DFT results

Calculations on P213 RuSi(100) on P3121 GeO2(10-11) with r2SCAN+rVV10 with HSE06 band edges yield a valence-band offset (film minus the substrate) of 3.93 eV and a conduction-band offset (film minus the substrate) of -0.810 eV. Calculations on InAs/In0.3125Ga0.6875As0.25Sb0.75 on GaSb(110) with HSE06 + spin-orbit coupling yield a conduction-band offset (second layer minus the first layer) of 0.578 eV, a valence-band offset (first layer minus the second layer) of -0.533 eV, a calculated energy gap of the first layer of 0.253 eV and a calculated energy gap of the second layer of 0.299 eV. Calculations on the cubic TiN(100)/InSe(0001) (P63/mmc) interface with r2SCAN+rVV10 (remark: this method failed a lab check: work of separation) yield an ideal work of separation of 0.520 J/m^2. With r2SCAN+rVV10 with HSE06 band edges, we obtain for a fcc Rh(111) contact to hexagonal CdS(10-10) (remark: this method failed a lab check: a barrier's change between two metals on one substrate) a barrier height Φ_Bn of 0.352 eV and a barrier height Φ_Bp of 1.84 eV. Experiment gives Rh on CdS a Schottky barrier for electrons of 1 eV (n-type, in air). Calculations on a tetragonal BaHfN2(001)/tetragonal Pb2ZrTiO6(110) [perovskite (100)] heterostructure with r2SCAN+rVV10 with HSE06 band edges yield a valence-band offset (film minus the substrate) of 0.749 eV. Calculations on C2/m Nb2Se(100) on R-3m RbSmS2(10-14), fit 2 with r2SCAN+rVV10 yield a minimum atom–atom distance between film and substrate of 2.59 Å and an interface dipole Δ of 1.52 eV. Calculations on the perovskite KMgH3(100)/cubic InP(100) interface, lattice match 2 with r2SCAN+rVV10 yield a minimum atom–atom distance between film and substrate of 1.43 Å and an interface dipole Δ of -3.10 eV. With r2SCAN+rVV10, we obtain for R-3m Ti5Al2C3(0001) on Pnma LaYO3(110) (remark: this method failed a lab check: work of separation) an ideal work of separation of 2.26 J/m^2. Calculations on P63/mmc Nd(0001) on P-3m1 CaZn2As2(0001) with r2SCAN+rVV10 yield a minimum atom–atom distance between film and substrate of 2.84 Å and an interface dipole Δ of -0.686 eV. Calculations on Sc2O (space group I41/amd) with DFT-r2SCAN yield a bulk modulus B of 121 GPa. Calculations on a monoclinic Y2Si2O7(110)/tetragonal LaCuOS(001) heterostructure with r2SCAN+rVV10 with HSE06 band edges yield a valence-band offset (film minus the substrate) of -2.17 eV and a conduction-band offset (film minus the substrate) of 1.59 eV. Calculations on P-6m2 MoC(10-10) on I4/mmm RbAgO(110) with r2SCAN+rVV10 yield a minimum atom–atom distance between film and substrate of 2.19 Å and an interface dipole Δ of 2.61 eV. With DFT-r2SCAN, we obtain for TiN/InAs(110) an interface energy of 1.85 J/m^2. With HSE06 + spin-orbit coupling, we obtain for GaP/Al0.4375Ga0.5625As0.3125P0.6875 on GaP(001) a conduction-band offset (second layer minus the first layer) of -0.260 eV, a valence-band offset (first layer minus the second layer) of -0.00465 eV, a calculated energy gap of the first layer of 2.22 eV and a calculated energy gap of the second layer of 1.95 eV. Calculations on the cubic Fe(100)/orthorhombic KNbO3(100) interface, lattice match 2 with r2SCAN+rVV10 yield a minimum atom–atom distance between film and substrate of 2.03 Å and an interface dipole Δ of 1.68 eV. With r2SCAN+rVV10 with HSE06 band edges, we obtain for a monoclinic Ba3As14(010)/orthorhombic BaMgF4(010) heterostructure a valence-band offset (film minus the substrate) of 6.17 eV and a conduction-band offset (film minus the substrate) of -1.54 eV. With r2SCAN+rVV10 with HSE06 band edges, we obtain for the 2D heterostructure LaOCl/BiOBr a conduction-band offset (top layer minus the bottom layer) of 2.69 eV. Calculations on KTaO3/AgTa0.5Nb0.5O3 on KTaO3(001) with a dielectric-dependent hybrid + spin-orbit coupling (remark: this method failed a lab check: barrier for electrons) yield a conduction-band offset (second layer minus the first layer) of -0.341 eV. Calculations on the cubic ZrN(100)/hcp Lu(10-11) interface with r2SCAN+rVV10 yield an ideal work of separation of 2.78 J/m^2, a minimum atom–atom distance between film and substrate of 2.26 Å and a Φ(film) − Φ(substrate) of -1.19 eV. Calculations on a LuNb gate electrode on HfO2 with DFT-r2SCAN (remark: a learned potential made the glass; this method failed a lab check: effective work function on HfO₂) yield a gate electrode EWF of 3.33 eV. With DFT-r2SCAN, we obtain for TiN/Ga2AsP(001) an interface energy of 1.49 J/m^2. With r2SCAN with HSE06 band edges, we obtain for Ti5Si3/Ge(111) a barrier height Φ_Bn of 0.532 eV and a barrier height Φ_Bp of 0.121 eV. Calculations on the monoclinic TiO(20-1)/cubic TiN(100) interface with r2SCAN+rVV10 yield an ideal work of separation of 3.57 J/m^2, a minimum atom–atom distance between film and substrate of 2.07 Å and a Φ(film) − Φ(substrate) of -0.0712 eV. With HSE06 + spin-orbit coupling, we obtain for InGaAs (56.25% In)/In0.9375Al0.0625As0.5P0.5 on In0.625Al0.375As(001) a conduction-band offset (second layer minus the first layer) of 0.192 eV, a valence-band offset (first layer minus the second layer) of 0.230 eV, a calculated energy gap of the first layer of 0.540 eV and a calculated energy gap of the second layer of 0.961 eV.